Computed values

HSE06 hybrid DFT predicts that F-43m ZnSe(110) on P-4m2 InGaAs2(112) [zincblende (110)] (remark: not checked against measurements) has a band offset VBM(ZnSe) − VBM(InGaAs2) of -0.99 eV and a band offset CBM(ZnSe) − CBM(InGaAs2) of 0.77 eV.

r2SCAN+rVV10 with HSE06 band edges predicts that the TeO2 (101) (P4_12_12)/MgSb2O6 (100) (P4_2/mnm) interface has a band offset VBM(TeO2) − VBM(MgSb2O6) of 1.78 eV and a band offset CBM(TeO2) − CBM(MgSb2O6) of 2.63 eV.

r2SCAN meta-GGA gives the Sb/BeTe (110) interface an interface energy per unit area of 0.72 J/m2.

r2SCAN+rVV10 gives monolayer ZrS2 on NiAl(110) an unrelaxed interfacial cleavage energy of 0.897 J/m2, an interlayer distance of 2.244 Å, a contact work function of 4.904 eV and a shift of the vacuum level caused by the 2D overlayer of 0.273 eV.

r2SCAN+rVV10 with HSE06 band edges gives the MgS (100) (Fm-3m)/Ba2SnO4 (001) (I4/mmm) interface a band offset VBM(MgS) − VBM(Ba2SnO4) of 0.53 eV and a band offset CBM(MgS) − CBM(Ba2SnO4) of -0.05 eV.

HSE06 hybrid DFT predicts that C54-TiSi2(111) contact on Si(001) with Se_Si at the interface (1.12 x 10^14 cm^-2) (remark: an idealized interface; the same calculation in r2SCAN failed its lab check) has an energy on the substitutional site in the interior of Si relative to the main interface site of 2.08 eV, an E_rel (substitutional, Si atomic layer 3, main interface site = 0) of 0.44 eV, a relative energy when substituting for Si in the first Si atomic layer (main interface site = 0) of 0.09 eV, a substitutional impurity energy on the Si site in the second atomic layer of C54-TiSi2, relative to the main interface site of 0.00 eV and a site energy of the impurity at a bulk Si lattice site in C54-phase TiSi2 with respect to the main interface site of 0.71 eV.

r2SCAN meta-GGA predicts that the CuSe2/AlGaN2 (000-1) interface has an interface energy per unit area of 1.54 J/m2.

r2SCAN+rVV10 with HSE06 band edges predicts that the FeSi (110) (P2_13)/Sb2S3 (100) (Pnma) interface has a band offset VBM(FeSi) − VBM(Sb2S3) of 0.50 eV and a band offset CBM(FeSi) − CBM(Sb2S3) of 0.17 eV.

r2SCAN meta-GGA predicts that Ta2Si on Cd2SeTe(001) has an interface energy per unit area of 0.86 J/m2.

r2SCAN+rVV10 predicts that the LaLuO3 (111) (Pnma)/Mo2N (101) (I4_1/amd) interface, which rearranged (remark: this method missed its lab check) has an ion-clamped dielectric constant of the film perpendicular to its plane of 4.44.

HSE06 + spin-orbit coupling predicts that AlAs/Ga0.875Al0.125As (substrate: GaAs(001)) has a band offset CBM(Al0.125Ga0.875As) − CBM(AlAs) of -0.018 eV, a band offset VBM(AlAs) − VBM(Al0.125Ga0.875As) of -0.515 eV, a calculated bandgap of AlAs of 1.971 eV and a calculated bandgap of Ga0.875Al0.125As of 1.439 eV.

r2SCAN+rVV10 gives Fm-3m Co(100) on Fm-3m ScS(100) an interfacial work of separation of 1.95 J/m2, a minimum interfacial distance of 2.21 Å and a V_CPD of 1.73 eV.

r2SCAN meta-GGA predicts that the largely disordered LaNb/a-HfSiO4 interface, with 2 O/nm² at the interface (remark: a learned potential made the glass; this method failed its lab check) has an effective work function of the metal on the dielectric of 3.580 eV.

r2SCAN+rVV10 predicts that the ZrO2 (110) (Fm-3m)/Ni (110) (Fm-3m) interface (remark: it rests on a soft mode; an idealized interface; this method failed its lab check) has an inverse interfacial capacitance density including ionic relaxation of 1.1 m²/F and a ΔEOT (relaxed ions) of 0.4 Å.

r2SCAN+rVV10 with HSE06 band edges gives the RbNdO2 (10-14) (R-3m)/Ga2AsP (112) (P-4m2) [zincblende (110)] interface (remark: 4f levels left out) a band offset VBM(RbNdO2) − VBM(Ga2AsP) of -1.57 eV and a band offset CBM(RbNdO2) − CBM(Ga2AsP) of 1.46 eV.

r2SCAN+rVV10 gives the HfO2 (110) (Fm-3m)/GeSe (100) (Pnma) interface an interfacial work of separation of 0.87 J/m2, a minimum interfacial distance of 1.83 Å and an interfacial dipole of -1.63 eV.

r2SCAN with hybrid band edges gives amorphous Hf0.6Y0.4O1.8 on GaN (remark: a learned potential made the glass; this method failed a lab check: barrier for electrons) a ΔE_c (barrier for electrons) of 1.65 eV.

r2SCAN+rVV10 gives the SrF2 (111) (Fm-3m)/Ni (111) (Fm-3m) interface (remark: this method missed its lab check) a zero-frequency relative permittivity of the film in the normal direction of 6.39.

r2SCAN+rVV10 gives the CdSe (11-20) (P6_3mc)/HfZrO4 (001) (P2_1) [ferroelectric hafnia (100)] interface an interfacial work of separation of 0.64 J/m2, a minimum interfacial distance of 2.28 Å and an interfacial dipole of -0.41 eV.

r2SCAN+rVV10 gives P21/c Pt5Se4(001) on Fm-3m CaF2(110) a minimum interfacial distance of 2.59 Å and an interfacial dipole of 0.97 eV.

r2SCAN+rVV10 with HSE06 band edges predicts that BaPdS2 (110) (Cmcm) covered by Fe3Al (110) (Fm-3m) (remark: this method failed a lab check: a barrier's change between two metals on one substrate) has a φ_Bn of 0.04 eV and a φ_Bp of 1.16 eV.

r2SCAN with HSE06 band edges gives the Nb3Ge/4H-SiC (000-1) interface (remark: this method failed its lab check) a φ_Bn of 1.35 eV and a φ_Bp of 1.79 eV.

r2SCAN meta-GGA predicts that HfSi on Si(111), with segregated Y has an interface energy per unit area of 0.40 J/m2.

r2SCAN+rVV10 with HSE06 band edges predicts that the YF3 (010)–Ag (001) interface has a φ_Bn of 3.48 eV.

r2SCAN+rVV10 with HSE06 band edges predicts that AlInAs2 (100) (P-4m2) [zincblende (110)] covered by YPd3 (110) (Pm-3m) (remark: this method failed a lab check: a barrier's change between two metals on one substrate) has a φ_Bn of 0.74 eV and a φ_Bp of 0.66 eV.

r2SCAN+rVV10 predicts that the YVO4 (100)–CuPd (110) interface has an interfacial distance of 1.82 Å.

r2SCAN meta-GGA predicts that the Pd3Co/a-Al2O3 interface (remark: a learned potential made the glass) has a vacuum WF of the gate electrode with the dielectric removed of 4.816 eV and a work of separation with slabs frozen at the interface geometry of 1.125 J/m2.

HSE06 hybrid DFT gives the AgInTe2 (110) (I-42d)/AgI (110) (F-43m) interface (remark: not checked against measurements) a band offset VBM(AgInTe2) − VBM(AgI) of 0.58 eV and a band offset CBM(AgInTe2) − CBM(AgI) of -0.89 eV.

r2SCAN+rVV10 gives the SmRh (110) (Pm-3m)/NiO (100) (Fm-3m) interface a minimum interfacial distance of 2.29 Å and an interfacial dipole of -0.39 eV.

r2SCAN meta-GGA gives the interface between the GaAs film and the Ge(110) substrate a band offset VBM(GaAs) − VBM(Ge) of -0.52 eV and a band offset CBM(GaAs) − CBM(Ge) of 0.06 eV.

HSE06 + spin-orbit coupling gives Ga0.6875Al0.3125As/AlP0.625As0.375 (substrate: Ga0.6875Al0.3125As(001)) a band offset CBM(AlAs0.375P0.625) − CBM(Al0.3125Ga0.6875As) of -0.425 eV, a band offset VBM(Al0.3125Ga0.6875As) − VBM(AlAs0.375P0.625) of 0.598 eV, a calculated bandgap of Ga0.6875Al0.3125As of 1.713 eV and a calculated bandgap of AlP0.625As0.375 of 1.886 eV.

r2SCAN+rVV10 gives monolayer TiS3 on VTe2 an unrelaxed interfacial cleavage energy of 0.304 J/m2, an interlayer distance of 3.534 Å, a contact work function of 4.811 eV and a shift of the vacuum level caused by the 2D overlayer of 0.276 eV.